abstraction reaction CoCl2 + CH3 → CoCl + CH3Cl in the gas phase by transition-state theory with Eckart tunneling on CCSD(T)//ωB97X-D3(BJ) (remark: not checked against measurements; part of the path wasn't followed, so the barrier may be higher; its basis overbinds saddles with such heavy atoms, so the barrier is probably too low) -> log10 of the bimolecular rate constant in cm³/(molecule·s) at 100 °C (high-pressure limit) -19.5, log10 of the bimolecular rate constant in cm³/(molecule·s) at 200 °C (high-pressure limit) -17.3, log10 of the bimolecular rate constant in cm³/(molecule·s) at 300 °C (high-pressure limit) -15.9, log10 of the bimolecular rate constant in cm³/(molecule·s) at 400 °C (high-pressure limit) -15.0
polar orthorhombic (Pca21) Hf0.5Zr0.5O2 with Pb on 3.12% of the cation sites and compensating vacancies on 1.56% of the O sites, stress-free, one quasi-random Zr16Hf15PbO63 cell, uniform polarization reversal through the tetragonal structure by r2SCAN+rVV10 (remark: this method missed its lab check; real films switch at far lower fields) -> forward intrinsic coercive field (maximum-slope estimate from the switching path) 12.4 MV/cm, intrinsic coercive field from max. dE/dP along the path, backward switching 6.7 MV/cm
CsCl-type LiPd [Pm-3m] by r2SCAN + Boltzmann transport with electron-phonon scattering (remark: this method missed its lab check) -> phonon-limited electrical resistivity at 295 K 2.66 μΩ-cm, EMFP at 295 K (ρλ product / phonon-limited resistivity) 38.6 nm
clean molybdenum (110) surface, reaction MoO2Br2 → MoO2Br* + Br* at a full inhibitor layer of acetylacetone (enol) (bound by Hacac → C5H7O2* + ½ H2; 3.3 per nm²), 1.54 nm² cell by optB88-vdW//r2SCAN+rVV10 (remark: not checked against measurements; from a constrained structure, not a true saddle; the inhibitors move aside, over an unknown barrier; the top may be a constrained point on the way into the layer) -> saddle-point energy relative to the isolated reactants 1.39 eV
intermediate of the gas-phase reaction Ru(cyclo[CHCHCHCHN])(EtCp) + Si(NH2)4 → Ru(EtCp)(NH2) + Si(NH2)3(cyclo[NCHCHCHCH]), singlet, whose only reacting bonds are the old Si-N and the new Ru-N; second reactant: a molecular model of an amino group; surface modeled: silicon nitride by ωB97M-V//ωB97X-D3(BJ) (remark: not checked against measurements) -> ΔH(298 K) relative to separated reactants 73.2 kJ mol⁻¹
bulk InAs (F-43m) in which 3.12% of the indium sites are occupied by tin (impurity density 5.6×10²⁰ cm⁻³), periodic array of neutral dopants, at the undoped r2SCAN+rVV10 lattice, no spin-orbit coupling by TASK on r2SCAN geometries (remark: the same calculation in HSE06 missed its lab check; the sampled k-points may miss some valleys) -> optical band gap widening (undoped host, same electron concentration, jellium background) 1.363 eV, Drude effective mass of the pure host with as many conduction electrons on a homogeneous positive background 0.261 m0, bare plasma frequency ωp of the dopant-free host with equally many electrons in jellium 1.71 eV
MgAl2O4 spinel [Fd-3m], point defect B_{Mg} by DD-RSH-CAM -> nearest-neighbor B-O distance (charge state +1) 1.40 Å, B dopant offset from the lattice site at q = +1 0.69 Å, nearest-neighbor B-O distance (charge state -1) 1.47 Å, B dopant offset from the lattice site at q = -1 1.16 Å
clean (110)-oriented NiAl surface, surface Al atom (bonded to 8 Ni and 5 Al, and to C of the adsorbate; 2.0 Å below the adsorbate-free surface's top heavy atom) beside reacted CF (split into C (on Al and Ni) and F (on Al)), coverage 1.08 per nm² by r2SCAN on r2SCAN+rVV10 geometries (remark: other products may be lower) -> net Bader charge of the aluminum atom in the ground state 1.89 e, q_Bader(Al) with the core hole (hole charge included) 0.30 e
vacant O site in amorphous In–Ga–Zn oxide (In:Ga:Zn = 1:3:6), mean over sites by HSE06 (relaxed in HSE06) (remark: a learned potential made the glass; not checked against measurements) -> lowest vacancy hopping barrier for a single hop in the +2 charge state 0.73 eV
4H-SiC, point defect Au_{Si}, on the 2b site with 4 C neighbours at a mean 1.89 Å by r2SCAN with HSE06 band edges -> upper limit of the stable charge-state range 2 e, lowest stable charge state q -3 e
bond scission of adsorbed SiH2Cl that gives SiH2* and Cl* on iridium (111) by RPBE//rev-vdW-DF2 (remark: further bonds break past the saddle) -> activation barrier relative to the adsorbed reactant 0.40 eV
H-capped silicon (100)-(2×1) surface, one H on each atom of the dimers, reaction Si-H* + HfCp2Me2 → Si-Hf(C5H5)2Me* + CH4 (HfCp2Me2 = bis(cyclopentadienyl)dimethylhafnium), 1.18 nm² cell by r2SCAN+rVV10 -> r(Hf–Si) for the bond formed, product structure 2.81 Å
tricarbonyl(1,3-cyclohexadiene)ruthenium adsorbed on Si0.5Ge0.5(100)-(2×1), with one H on each dimer atom, coverage 0.82 per nm², intact by rev-vdW-DF2//r2SCAN+rVV10 (remark: not checked against measurements; one random arrangement of the alloy) -> adsorption energy, negative when adsorption is favourable -0.45 eV
monoclinic ZrO2, Al_{Zr}–C_{O} center, charge +3, at a 3-fold site of O, C1 symmetry, local vibrational mode: the 3rd highest of 3 by RPBE at r2SCAN's lattice (remark: its lab check passed, but had no case like this; may lie within the host's longitudinal optical band) -> vibrational frequency in the harmonic approximation 806 cm⁻¹
β-Si3N4(0001) terminated with 6.0 NH2 and 6.0 NH groups per nm², reaction N-GaEt2* + NH3 → N-GaEt(NH2)* + C2H6 (co-reactant's ligand exchange; following N-H* + GaEt3 → N-GaEt2* + C2H6; the grafted Ga is bonded to one N and one NH2 of the surface), 1.50 nm² cell by transition-state theory on r2SCAN+rVV10 (remark: this method missed its lab check on barriers) -> log₁₀ of the first-order rate constant for reaction from the adsorbed state, in s⁻¹, at 300 °C 0.7, log₁₀ of the first-order rate constant for reaction from the adsorbed state, in s⁻¹, at 400 °C 2.6
the 180° domain wall on (100) in polar orthorhombic (Pca21) HfO2, with the tetragonal pattern kept and the polar layers shifted by half a cell, at -1% biaxial strain across the polar axis by HSE06 on r2SCAN+rVV10 geometries (remark: not checked against measurements) -> σDW 458.4 mJ/m²
In-Ga-O in the amorphous phase (In:Ga at. ratio 3:1), O atom (bonded to 3 In; 3.60 Å from the defect) at an O vacancy (charge +2; the missing O was bonded to 4 In; nearest metals In at 2.3 Å, In at 2.3 Å, In at 2.5 Å, In at 3.0 Å and In at 3.2 Å) by DFT (r2SCAN) (remark: not checked against measurements; a learned potential made the glass; includes a lasting rearrangement of the glass; without the cell's charged background, about 0.2 eV higher per unit of positive charge; with the core hole its sign may differ) -> initial-state oxygen 1s core-electron binding energy minus its mean value in the film without defects 0.18 eV, O 1s binding energy shift without final-state effects, relative to the same atom in the absence of the defect 0.46 eV
the reaction Al(CH3)F* → AlF* + CH3* on Al-terminated γ-TiAl(110) by harmonic transition-state theory on optB88-vdW//rev-vdW-DF2 (remark: the same calculation in rev-vdW-DF2 missed its lab check on barriers; only an estimate, as no saddle converged) -> decadic logarithm of the forward rate coefficient in s⁻¹ at 200 °C 6.9, decadic logarithm of the forward rate coefficient in s⁻¹ at 300 °C 7.8, decadic logarithm of the forward rate coefficient in s⁻¹ at 400 °C 8.5, log₁₀(k_−1/s⁻¹), reverse step, per site with θ = 1 for each reacting adsorbate, T = 300 °C 12.0
freestanding (110)-oriented tetragonal Hf0.5Zr0.5O2 (P42/nmc) thin film with a thickness of 6 cation layers, indexed on a 3.6 × 3.6 × 5.2 Å cell, Hf and Zr in alternate planes, bare by r2SCAN+rVV10 (remark: not checked against measurements; it may have no barrier to the lower form; only metastable; the k-mesh can miss a band edge) -> electron affinity E_vac − EC (bulk EC, avg. of both faces) 3.35 eV
InGaZnO4 (amorphous, low density, 4.75 g/cm³), Ga atom (bonded to 4 O; 2.95 Å from the defect) at an O vacancy holding two H (charge 0; as two H on metals; the missing O was bonded to 1 In, 1 Ga and 1 Zn; nearest metals Ga at 2.0 Å, Zn at 2.2 Å, In at 2.2 Å, Ga at 3.0 Å and Zn at 3.7 Å) by HSE06 on r2SCAN geometries (remark: such values missed their lab check; a learned potential made the glass) -> ⁷¹Ga C_Q -12.8 MHz
dehydrated a-SiO2 surface carrying free OH groups (1.4 per nm²) alongside strained, exposed Si atoms, B atom (in BF2; bonded to 2 F, and to O of the surface) of reacted BF3 (split into BF2 (on O) and F (on Si)), coverage 0.69 per nm² by HSE06 ΔSCF on r2SCAN+rVV10 geometries (remark: its lab check passed, but had no case like this; one small patch, and a learned potential made the glass; the surface is metastable, as it has a lower form; other products may be lower) -> B 1s core-electron binding energy (CEBE) from the adsorbate-free substrate's vacuum level on a scale anchored to one measured line 200.90 eV
amorphous In-Ga-Zn-O (In:Ga:Zn = 5:1:6), In atom (neighbours O at 2.09, 2.14, 2.19, 2.22, 2.23 and 2.25 Å; nearest metal Zn at 3.00 Å; 5.55 Å from the defect) at an O vacancy (charge +1; the missing O was bonded to 2 In and 2 Zn; nearest metals Zn at 2.0 Å, In at 2.0 Å, In at 2.1 Å, Zn at 2.2 Å and Zn at 3.1 Å) by DFT (r2SCAN) (remark: not checked against measurements; a learned potential made the glass; it may ionize in a larger cell; this method's Ga and In couplings were 30 to 70% too small in two measured radicals; the isotropic part lacks core polarization; this form is never the stable one in HSE06) -> isotropic hyperfine interaction with the indium-115 nucleus 62.1 MHz, principal value of A(¹¹⁵In) with the smallest magnitude 60.9 MHz, principal value of A(¹¹⁵In) with the second-largest magnitude 61.0 MHz, largest-magnitude eigenvalue of the In-115 hyperfine matrix 64.4 MHz
gaseous SnF4(OMe2), name: (dimethyl ether)tetrafluorotin by binary-encounter-Bethe (BEB) theory on Hartree-Fock orbitals with an ωB97M-V threshold (remark: not checked against measurements) -> electron-impact TICS at 200 eV 11.3 Å², electron-impact TICS at 500 eV 7.24 Å², electron-impact TICS at 1000 eV 4.55 Å²
the gas-phase reaction NbF4(NHtBu) → NbF4 + NHtBu by a collision-limit estimate on PBE0-D3(BJ) (remark: not checked against measurements) -> common logarithm of an upper bound on the high-pressure-limit rate constant in s⁻¹ at 200 °C -14.5, common logarithm of an upper bound on the high-pressure-limit rate constant in s⁻¹ at 300 °C -8.5, common logarithm of an upper bound on the high-pressure-limit rate constant in s⁻¹ at 400 °C -4.2
the reaction cyclo[C(CH2CH3)(SiCl)CHCHCHCH]* → (EtCp)* + SiCl* on Si-terminated CoSi2(111) by harmonic transition-state theory on RPBE//rev-vdW-DF2 -> decadic logarithm of the forward rate coefficient in s⁻¹ at 200 °C 7.3, decadic logarithm of the forward rate coefficient in s⁻¹ at 300 °C 8.6, decadic logarithm of the forward rate coefficient in s⁻¹ at 400 °C 9.5, log₁₀(k_−1/s⁻¹), reverse step, per site with θ = 1 for each reacting adsorbate, T = 300 °C 3.1
one H2 molecule on free-standing monolayer 1H-MoS2 with one Mo vacancy, in its physisorption well by r2SCAN+rVV10 (remark: the molecule can also react with the sheet) -> maximum displacement of the membrane atoms 0.01 Å, net spin magnetic moment μs 0.00 μB
Sc adatom on L12 Al3Sc(211) (Al/Sc-terminated), ideal cut, lowest-energy termination by RPBE (remark: the same calculation in r2SCAN missed its lab check on pure metals' adatoms; uses lower magnetic states in which it wasn't relaxed) -> migration barrier along [01-1] 0.22 eV, activation energy for diffusion along [01-1] (formation + migration), stoichiometric crystal at 300 °C 1.51 eV
clean (110) surface of aluminum, removal of one surface atom as Al(g), 0.90 nm² cell by rev-vdW-DF2//r2SCAN+rVV10 (remark: not checked against measurements; an upper bound) -> removal energy at the easiest site found, with any ligands taken from the surface 3.48 eV
GaN, diffusion of the Si_{Ga}-V_{Ga} complex, path: the lowest for long-range travel within one plane, charge -2 by DFT (r2SCAN) (remark: a rival form or path lies close; not checked against measurements) -> volume of migration, defined as +∂Em/∂p -4.4 Å³, dE_m/dε for in-plane biaxial strain, (001) plane (ε > 0 in tension) 59 meV/%, lowest (signed) strain coefficient of the migration energy among orientations, under uniaxial tension along [100] -30 meV/%, largest (most positive) strain coefficient of the migration energy among orientations, under uniaxial tension along [100] 120 meV/%
[Zn(SO4)(H2O)5] = [Zn(SO4)(OH)(H2O)4]⁻ + H⁺ in aqueous solution, ligand, in any protonation state: sulfate by r2SCAN-D4/SMD//B3LYP-D4 with 12 explicit outer waters (remark: the same calculation in ωB97M-V/SMD missed its lab check; the method's mean absolute error on like measurements is 2.6 log units) -> dissociation constant (pKa, 25 °C) 6.1
the reaction SiH3OC(CH3)(CHC(CH3)(O))* → acac* + SiH3* on Si-terminated MnP-type RhSi(011) (axes b < a < c), acac: acetylacetonate by r2SCAN+rVV10//rev-vdW-DF2 (remark: the same calculation in rev-vdW-DF2 missed its lab check; DFT didn't follow the whole path) -> transition-state energy referenced to the vapour-phase reactant -1.28 eV
RuO4 adsorbed on Ru(0001), with a quarter layer of O in hcp hollows (2×2), coverage 0.99 per nm², intact by rev-vdW-DF2 (remark: not checked against measurements; partly dissociated, with a bond stretched by over 18%; at best metastable, as a reacted form is lower in r2SCAN+rVV10) -> adsorption energy, negative when adsorption is favourable -3.13 eV